{"compound": "Ru6NiAl7", "space_group": "R-3", "system": "Sn substituting for Al (next to 2 Ni and 6 Ru), 1 in 14", "method": "LAK", "remark": "doubtful: it includes the strain energy of another functional's geometry", "substitution energy E_sub [eV]": 1.51}
{"compound": "BeTi", "space_group": "Pm3̄m", "system": "Zr_Ti center, site fraction 1/32", "method": "r2SCAN+rVV10", "substitution energy E_sub [eV]": 0.35}
{"compound": "Ru₃CoAl₄", "space_group": "P4/mmm", "system": "Ni_Co center, site fraction 1/4", "method": "LDA", "remark": "doubtful: it includes the strain energy of another functional's geometry", "substitution energy E_sub [eV]": -0.21}
{"compound": "MgGa2Se2Te2", "space_group": "P1", "system": "Ca substituting for Mg, 1 in 5", "method": "rev-vdW-DF2", "remark": "doubtful: it includes the strain energy of another functional's geometry", "substitution energy E_sub [eV]": -0.88}
{"compound": "Sr₄Hf₃TiO₁₂", "space_group": "P1̄", "system": "F_O center (site 5 of 6), site fraction 1/24", "method": "SevenNet-l3i5+D3(BJ) (machine-learned potential)", "substitution energy E_sub [eV]": 0.04}
{"compound": "AgTl₂AsSe₄", "space_group": "P1", "system": "Pb_Ag center, site fraction 1/4", "method": "MS0", "remark": "doubtful: it includes the strain energy of another functional's geometry", "substitution energy E_sub [eV]": 0.25}
{"compound": "Al₃B₃As₄Sb₂", "space_group": "P3m1", "system": "P_As center (site 2 of 4), site fraction 1/12", "method": "SG4", "substitution energy E_sub [eV]": -0.02}
{"compound": "ZrReSe₄", "system": "In_Re center in a sheet, site fraction 1/6", "method": "r²SCAN", "substitution energy E_sub [eV]": -0.38}